When PbCd3Te4 (R3m) is calculated with PBE, the lattice parameter along the a axis is 4.708 Å, the length of lattice vector c is 48.87 Å, the mass density is 5.601 g/cm^3 and the mean NN distance is 2.903 Å.

We ran PBE+D3(BJ) on In2Ga2SSe3 (P3m1) (+1% biaxial strain in the (0001) plane) and found that its volume per atom is 26 Å3/atom.

We ran PBE0 on KNbO3 (Pm-3m) and found that its calculated bandgap energy is 3.6 eV.

When a free-standing 2D crystal of GaS is calculated with PBE, the calculated minimum direct band gap is 2.899 eV.